Calculated properties

Task: estimate the r2SCAN result for Ti located at the Σ5 (001) twist grain boundary of bcc Mo (solute concentration at the boundary of 1 atom/0.99 nm²) (remark: only its sign was checked against measurements).
Answer: Rice-Wang change in the work of separation per solute atom (negative if embrittling) (solute at its most stable site on either fracture surface) -0.28 eV and change in the work of separation per area (solute at its most stable site on either fracture surface) -0.05 J/m²

Task: estimate the r2SCAN result for P at the fcc Cu Σ17(410)[001] symmetric tilt grain boundary (solute concentration at the boundary of 1 atom/0.79 nm²) (remark: only its sign was checked against measurements).
Answer: Rice-Wang change in the work of separation per solute atom (negative if embrittling) (solute left where the cleavage finds it) -0.80 eV and change in the work of separation per area (solute left where the cleavage finds it) -0.16 J/m²